crystal	space group	system	theory	remark	result
ordered NiGe0.5Si0.5 (1 0 0)	P2_1/c, #14	slab: large	RPBE	-	RPBE adsorption energy of H -0.05 eV; RPBE adsorption energy of O 0.90 eV; difference in energy of adsorption (H minus O) at the GGA-RPBE level -0.96 eV
Mn4Fe3CuAs4 (manganese iron copper arsenide)	Pm, #6	(1 0 0) facet	RPBE	-	RPBE adsorption energy of H -0.21 eV; adsorption energy of CO calculated with the RPBE functional -1.00 eV; energy of adsorption of H minus that of CO using the Hammer–Hansen–Nørskov revised PBE (RPBE) functional 0.79 eV
ScCo2B2	I4/mmm	(001) surface	RPBE	-	RPBE adsorption energy of H -0.54 eV; RPBE adsorption energy of C 2.17 eV; difference in energy of adsorption (H minus C) at the GGA-RPBE level -2.71 eV
Pd5Cu4Be9 intermetallic	P4/mmm, #123	-	RPBE	-	RPBE adsorption energy of H -0.32 eV
MgRh2Ge2 (magnesium rhodium germanide)	P-3m1, #164	-	RPBE	-	RPBE adsorption energy of H 0.04 eV
Cu7Se4	Cmm2	(001) surface, slab: large	RPBE	-	RPBE adsorption energy of H 0.02 eV; adsorption energy of CO calculated with the RPBE functional -0.64 eV; energy of adsorption of H minus that of CO using the Hammer–Hansen–Nørskov revised PBE (RPBE) functional 0.66 eV
WGe	P4/nmm	(001) surface, slab: large	RPBE	-	RPBE adsorption energy of H -0.06 eV
Li7Ni8CuBi8 intermetallic	Fm-3m, #225	(1 1 1) facet	RPBE	relaxed again to a volume 8% larger than its try's	RPBE adsorption energy of H -0.49 eV